Computed values

crystal & space group & system & theory & remark & substitution energy E_sub [eV] \\
\hline
Hf8C4N & R-3m & Bi substituting for Hf (3-fold site), 1 in 16 & r2SCAN+SOC & doubtful: it includes the strain energy of another functional's geometry & 4.35 \\
tavorite-type LiFeSO4F & - & vanadium atom occupying a sulfur lattice site, 1 out of 4 & DFT-r2SCAN & - & -4.05 \\
orthorhombic Sc3In5 & Cmmm & gallium atom occupying an indium lattice site (site 3 of 3), 1 out of 20 & DFT-PBEsol & - & -0.04 \\
cubic MnFeSi2 & Fm-3m & nickel atom occupying a manganese lattice site, 1 out of 8 & DFT-r2SCAN & - & -0.88 \\